DFT results

1. isolated Cu adatom at an Bi-alloyed A-type step edge on Cu(111) (Bi in alternate edge sites): transition-state theory on r2SCAN+rVV10 (remark: this method missed its lab check on barriers; the adatom is metastable, as it's lower once it enters or rearranges the surface; the added element's arrangement is assumed; the prefactor is assumed, and may be tenfold off) per-path rate constant for interlayer exchange down the step at 25 °C 44000 s⁻¹, per-path rate constant for interlayer exchange down the step at 100 °C 1.5e+06 s⁻¹, per-path rate constant for interlayer exchange down the step at 250 °C 8.6e+07 s⁻¹, per-path rate constant for interlayer exchange down the step at 400 °C 8.1e+08 s⁻¹
2. single Ru adatom at an A step (with a square microfacet), with Mg in every third site of its edge, of Ru(0001): transition-state theory on PBEsol (remark: the same calculation in r2SCAN+rVV10 missed its lab check on barriers; the adatom is metastable, as it's lower once it enters or rearranges the surface; the added element's arrangement is assumed; the prefactor is assumed, and may be tenfold off) per-path rate constant for interlayer exchange down the step at 25 °C 1900 s⁻¹, per-path rate constant for interlayer exchange down the step at 100 °C 130000 s⁻¹, per-path rate constant for interlayer exchange down the step at 250 °C 1.7e+07 s⁻¹, per-path rate constant for interlayer exchange down the step at 400 °C 2.6e+08 s⁻¹
3. isolated Rh adatom at an Zn-alloyed A-type step edge on Rh(111) (Zn in alternate edge sites): transition-state theory on r2SCAN+rVV10 with PBEsol's prefactor (remark: this method missed its lab check on barriers; the slab's magnetism may be an artefact; the added element's arrangement is assumed; the prefactor is assumed, and may be tenfold off) per-path rate constant for interlayer exchange down the step at 25 °C 1.8e+09 s⁻¹, per-path rate constant for interlayer exchange down the step at 100 °C 7.4e+09 s⁻¹, per-path rate constant for interlayer exchange down the step at 250 °C 3.7e+10 s⁻¹, per-path rate constant for interlayer exchange down the step at 400 °C 9e+10 s⁻¹
4. Mo/W(110), single adatom at a close-packed step: transition-state theory on RPBE with r2SCAN+rVV10's prefactor (remark: the same calculation in r2SCAN+rVV10 missed its lab check on barriers; the prefactor is assumed, and may be tenfold off) per-path rate constant for interlayer exchange down the step at 25 °C 1.5e-10 s⁻¹, per-path rate constant for interlayer exchange down the step at 100 °C 4.1e-06 s⁻¹, per-path rate constant for interlayer exchange down the step at 250 °C 0.48 s⁻¹, per-path rate constant for interlayer exchange down the step at 400 °C 310 s⁻¹
5. Ta/Mo(110), single adatom at a close-packed step: transition-state theory on r2SCAN+rVV10 (remark: this method missed its lab check on barriers; the slab's magnetism may be an artefact; the prefactor is assumed, and may be tenfold off) per-path rate constant for interlayer exchange down the step at 25 °C 3.8 s⁻¹, per-path rate constant for interlayer exchange down the step at 100 °C 790 s⁻¹, per-path rate constant for interlayer exchange down the step at 250 °C 350000 s⁻¹, per-path rate constant for interlayer exchange down the step at 400 °C 1e+07 s⁻¹
6. single Ir adatom at an Mg-substituted B-type step of Ir(111), with every second edge atom replaced by Mg: transition-state theory on RPBE with r2SCAN+rVV10's prefactor (remark: the same calculation in r2SCAN+rVV10 missed its lab check on barriers; the adatom is metastable, as it's lower once it enters or rearranges the surface; the added element's arrangement is assumed; the prefactor is assumed, and may be tenfold off) per-path rate constant for interlayer exchange down the step at 25 °C 91000 s⁻¹, per-path rate constant for interlayer exchange down the step at 100 °C 2.8e+06 s⁻¹, per-path rate constant for interlayer exchange down the step at 250 °C 1.4e+08 s⁻¹, per-path rate constant for interlayer exchange down the step at 400 °C 1.2e+09 s⁻¹